DyCu4In (space group F-43m) was studied in r2SCAN, where its density of states within about 0.4 eV of the Fermi level equals 0.870 states/eV per atom, its spin polarisation near the Fermi level equals -77.43 % and its largest spin moment on one atom equals 4.842 μB.
Within HSE06, neutral Ru$_{\mathrm{Al}}$ (site 1 of 2) in Ti$_{5}$Ru$_{8}$Al$_{3}$ (space group P2/m) (32-atom cell) is found to have a density of states within about 0.4 eV of the Fermi level of 0.320 states/eV per atom.
W$_{\mathrm{Sr}}$ (site 1 of 2) in LiSr$_{3}$Ru$_{2}$O$_{9}$ (space group P-3) (1 in 9) was studied in HSE06, where its density of states within about 0.4 eV of the Fermi level equals 0.236 states/eV per atom.
Within vdW-DF, ScTi3 (space group Pmmn) is found to have a density of states within about 0.4 eV of the Fermi level of 1.287 states/eV per atom.
Within r2SCAN, Sc2Zr2Ti3MnP4 (space group Cmm2) is found to have a density of states within about 0.4 eV of the Fermi level of 0.578 states/eV per atom, a spin polarisation near the Fermi level of 0.71 %, a largest spin moment on one atom of 3.173 μB and an energy of mixing from Sc2Zr3Ti3P4 and Sc2Ti3Mn3P4 in the Pmm2 structure of -13.91 meV/atom.
In$_{\mathrm{Ga}}$ in Nb$_{6}$PdGa (space group Pm-3) (1 in 4) was studied in PBEsol, where its density of states within about 0.4 eV of the Fermi level equals 1.167 states/eV per atom.
Neutral V$_{\mathrm{S}}$ (next to 1 Nb and 2 Zr) in Zr$_{3}$NbS$_{8}$ (space group R-3m) (24-atom cell) was studied in rVV10 (remark: doubtful: the cell, or its vacuum, may be too small for this result), where its density of states within about 0.4 eV of the Fermi level equals 0.441 states/eV per atom.
Within HSE06, Bi$_{\mathrm{Sn}}$ (4-fold site) in SrPdAuSn$_{2}$ (space group Cmme) (1 in 12) is found to have a density of states within about 0.4 eV of the Fermi level of 0.365 states/eV per atom.
Within r2SCAN, Ir$_{\mathrm{Pt}}$ in Pt$_{2}$PdAl (space group P4/mbm) (1 in 16) is found to have a density of states within about 0.4 eV of the Fermi level of 0.528 states/eV per atom.
A neutral Cu vacancy in CaCuIn4 (space group P21/m) (24-atom cell) was studied in PBEsol, where its density of states within about 0.4 eV of the Fermi level equals 0.342 states/eV per atom.
Within r2SCAN, NbMo2CrC2 (space group P3m1) (remark: doubtful: the average over energy may be far from the value at the Fermi level itself, and can even change the other way) is found to have a density of states within about 0.4 eV of the Fermi level of 0.552 states/eV per atom.
Within PBEsol, Zr$_{4}$InGe (space group P4/mcc) is found to have a density of states within about 0.4 eV of the Fermi level of 0.862 states/eV per atom.
HfZr$_{2}$Ag (space group P4/mmm) was studied in r2SCAN, where its density of states within about 0.4 eV of the Fermi level equals 0.822 states/eV per atom.
Sr$_{2}$Au$_{2}$Sn (space group C2/m) was studied in r2SCAN, where its density of states within about 0.4 eV of the Fermi level equals 0.292 states/eV per atom.
Nb$_{2}$SC MAX phase (space group P6$_{3}$/mmc) was studied in PBEsol, where its density of states within about 0.4 eV of the Fermi level equals 0.451 states/eV per atom.
P$_{\mathrm{Se}}$ in CuTeSe (space group P2$_{1}$3) (25% P) was studied in vdW-DF, where its density of states within about 0.4 eV of the Fermi level equals 0.685 states/eV per atom.